Computed values

With r²SCAN+rVV10, we obtain for NiIn4C2 (P-3) a formation energy of -0.05 eV/atom.
Calculations on SnV2O5 (C2/c) with r²SCAN+U+rVV10 yield a formation energy of -2.31 eV/atom.